Computed values

Pb3Ti5 (Cmmm, no. 65)
functional: PET-OMat-S (machine-learned potential)
Voigt–Reuss–Hill shear modulus: 20.99 GPa
E_VRH: 58.53 GPa
VRH Poisson's ratio: 0.394
longitudinal acoustic velocity (polycrystalline average): 3.653 km/s
transverse sound velocity v_t of the polycrystalline aggregate: 1.526 km/s
Debye temperature derived from elastic moduli: 189.9 K

diamond-cubic germanium (Fd-3m, no. 227)
functional: r2SCAN
Voigt–Reuss–Hill shear modulus: 54.12 GPa
E_VRH: 129.5 GPa
elastic tensor component C11: 125.4 GPa
elastic tensor component C12: 43.92 GPa
elastic tensor component C44: 65.44 GPa
measured: shear modulus = 53 GPa, Young's modulus = 132 GPa, C11 = 128.5 GPa (cubic, 298 K), C12 = 48.26 GPa (diamond, single crystal, 298 K, adiabatic), C44 = 66.7 GPa (diamond, 298 K)